BeZn2S2Se (P3m1) by DFT (PBEsol) => ΔH_f -0.77 eV per atom
Mo2PtNi (No. 10) by optB88-vdW => ΔH_f 0.01 eV per atom